First-principles data

Formula, Method, Remark, Result
1L-SiH/1L-Sb₂Te₃, HSE06 with r2SCAN's spin-orbit shift, -, calculated lower sheet's gap 0.718 eV; calculated upper sheet's gap 2.91 eV
1L-SiH/1L-PbI₂, HSE06 with r2SCAN's spin-orbit shift, -, calculated lower sheet's gap 2.54 eV; calculated upper sheet's gap 2.91 eV
1L-CdI₂/1L-PtTeSe, HSE06 with r2SCAN's spin-orbit shift, -, calculated lower sheet's gap 1.13 eV; calculated upper sheet's gap 3.12 eV
1L-PtTeSe/1L-WTe₂, HSE06 with r2SCAN's spin-orbit shift, -, calculated lower sheet's gap 1.14 eV; calculated upper sheet's gap 1.13 eV
1L-PbBi₂Te₄/1L-SnS₂, HSE06 with r2SCAN's spin-orbit shift, -, calculated lower sheet's gap 2.46 eV
1L-PtS₂/1L-MoₓW₁₋ₓS₂ (x = 0.25), HSE06 with r2SCAN's spin-orbit shift, -, calculated lower sheet's gap 2.05 eV; calculated upper sheet's gap 2.62 eV
1L-HfS₃/1L-HfSeS, HSE06 with r2SCAN's spin-orbit shift, -, calculated lower sheet's gap 1.41 eV; calculated upper sheet's gap 1.94 eV
1L-MoTe₂/1L-WTe₂, HSE06 with r2SCAN's spin-orbit shift, -, calculated lower sheet's gap 1.14 eV; calculated upper sheet's gap 1.37 eV
1L-BiClTe/1L-PtSe₂, HSE06 with r2SCAN's spin-orbit shift, -, calculated lower sheet's gap 1.74 eV; calculated upper sheet's gap 1.54 eV
1L-WTe₂/1L-HfS₂, HSE06 with r2SCAN's spin-orbit shift, "unreliable, as it has next to no gap", calculated lower sheet's gap 2.01 eV; calculated upper sheet's gap 1.14 eV
1L-SiH/1L-HfS₂, HSE06 with r2SCAN's spin-orbit shift, -, calculated lower sheet's gap 2.01 eV; calculated upper sheet's gap 2.91 eV
PtS2 on GaS, HSE06 with r2SCAN's spin-orbit shift, -, calculated lower sheet's gap 3.30 eV; calculated upper sheet's gap 2.62 eV